Computed values

compound & functional & theoretical energy gap [eV] & lab value \\
\hline
NaCl-type LaSb & PBEsol & 0.00 & band gap 0 eV (NaCl type, a metal, no gap) \\